Calculated properties

Boltzmann equation in r2SCAN run on monoclinic HfVO4 (P2/c), temperature: 300 finished: mean ratio of phonon line width to phonon frequency at 300 K (DFT-BTE, r2SCAN) = 1.89 %, wave-like tunneling fraction of the lattice thermal conductivity at 300 K from the Boltzmann transport equation with r2SCAN = 4.96 %
r2SCAN run on rhombohedral ScZrN2 (R-3m), spin-orbit: if heavy finished: electrical resistivity of a square nanowire 8 nm wide at 300 K (r2SCAN, with any SOC correction) = 26.3 uOhm cm
r2SCAN+D4 run on trigonal Tb2NCl2 (P-3m1) (remark: 4f moments left out) finished: magnetic moment = 0.00 Bohr magnetons per atom
r2SCAN run on hexagonal SmAg2Zn3(10-11) (P6/mmm) finished: surface energy σ = 1.24 J m-2
PBEsol run on gamma-Nb4N3(100) (I4/mmm) finished: workfunction = 3.25 eV
AMSET without the carriers' screening of phonons (r2SCAN's bands fitted to HSE06's, with spin-orbit coupling) run on tetragonal Cu2GaAlTe4 (I-4) finished: polar optical phonon (POP) fraction of intrinsic hole scattering at 600 K = 91 %, AMSET peak σS² along the most favorable axis divided by σS² along the least favorable axis at equal p-type doping and 600 K = 1.0, p-type PF_max (AMSET, best axis, 600 K) = 28.0 μW/(cm K²), p-type conductivity at p = 10¹⁹ cm⁻³ and 600 K (AMSET) = 100 S/cm, AMSET carrier mobility at a p-type doping level of 10¹⁹ cm⁻³ and T = 600 K = 62 cm²/Vs
r2SCAN run on monoclinic InAl7N8 (Cm) (remark: without LO-TO splitting) finished: highest Γ-point phonon frequency = 759 1/cm
r2SCAN run on 2H-niobium diselenide finished: D_calc = 5.91 g/cc, signed distance to the hull of all other phases (positive above) = -57 meV per atom, atomization energy per atom = 4.84 eV per atom, DOS at the Fermi level = 0.29 per eV per atom; vs experiment: density = 6.3 g/cm³
r2SCAN run on hexagonal BaCuGe(10-12) (P-6m2) finished: surface energy σ = 0.75 J m-2
r2SCAN with the gap of HSE06, with independent particles run on RuSbO4 (I41md) finished: 193 nm k value of the film = 0.78, film RI at 193 nm = 2.33, thickness for OD 3 at 193 nm = 133 nm
r2SCAN+rVV10 run on tetragonal MgHg4Te5(100) (I-4) finished: ionization potential = 5.19 eV
AMSET (on r2SCAN's bands) run on alpha-strontium aluminate finished: electron mobility (μe) in the PD = 21.7 cm²/Vs, mobility μp of holes in the photodiode material = 0.5 cm²/Vs
r2SCAN+rVV10 run on trigonal TlSn2Te3 (P-3m1) finished: current spin polarization (I_maj − I_min)/(I_maj + I_min) = 0.00 %, rms Fermi velocity = 5.47 10⁵ m/s, smallest unscreened plasma frequency for any polarisation direction = 3.36 eV, ρλ product = 24.1 10⁻¹⁶ Ω m², best-axis ρλ product = 22.8 10⁻¹⁶ Ω m², ρ0λ along the worst transport axis = 24.8 10⁻¹⁶ Ω m²
r2SCAN run on rhombohedral NaSr2Au4 (R-3m) finished: K0 = 46 GPa
r2SCAN run on Sc3AsS2 (Immm), (103) surface finished: surface energy σ = 0.65 J m-2
Meep, on r2SCAN run on cubic BaFeO3 (Pm-3m) finished: ER of the wire-grid polarizer (WGP) at 365 nm = 6.4 dB, WGP transmittance at 365 nm = 46 %
r2SCAN with independent particles and HSE06's gap, at 589 nm run on orthorhombic bismuth titanate (Aea2) finished: optical birefringence at λ = 589 nm (provided ħω is below the direct bandgap) = 0.074, refractive index at 589 nm (for photon energies below the direct gap) = 2.47
r2SCAN run on TbCd3 (P63/mmc) finished: modulus of rigidity = 21 GPa, modulus of elasticity in tension = 57 GPa
Meep, on r2SCAN run on tetragonal BaSrMo2O6 (P4/mmm) finished: ER of the wire-grid polarizer (WGP) at 365 nm = 0.7 dB, WGP transmittance at 365 nm = 93 %
r2SCAN run on tetragonal Ca2Pd4As3 (I-4m2) finished: relative spread of the superconducting gap over the Fermi surface (r2SCAN, with any SOC correction) = 48 %, r2SCAN London penetration depth λL in the clean limit, including any SOC correction = 70 nm, ξ_clean (r²SCAN, incl. spin-orbit coupling correction, if any) = 393 nm, r2SCAN λ⟨ω²⟩ with spin-orbit correction where applied = 88 meV², r2SCAN logarithmically averaged phonon energy ħω_log, with the spin-orbit coupling correction if any = 8.8 meV, defect-free depairing current density jdp = 5.17 MA/cm²
r2SCAN run on orthorhombic Sr3In4Pb (Cmcm) finished: electrical resistivity at 300 K = 75.2 uOhm cm
r2SCAN run on orthorhombic magnesium silicon nitride, temperature: 300, grain: 1000 finished: highest principal lattice thermal conductivity (LTC) at 300 K from an r2SCAN phonon BTE calculation = 60.88 W/m-K, isotopically pure average lattice thermal conductivity at 300 K (r2SCAN, BTE) = 61.01 W/m-K, r2SCAN BTE 4ph share of heat-carrying phonon scattering at T = 300 K = 2.0 %, thermal-conductivity-weighted median phonon mean free path at 300 K from r2SCAN BTE calculations = 216.4 nm, r2SCAN phonon thermal conductivity in the a direction at 300 K from Boltzmann transport theory = 53.60 W/m-K, component of the lattice thermal conductivity tensor along b at 300 K (DFT-r2SCAN, BTE) = 60.88 W/m-K; vs experiment: thermal conductivity = 23 W/(m K) (ceramic, 300 K)
r2SCAN run on wurtzite-stannite Cu2MgSiSe4(110) finished: surface energy σ = 0.29 J m-2
r2SCAN run on tetragonal ZrFe4Al8 (I4/mmm) finished: volume = 14.1 Å³/atom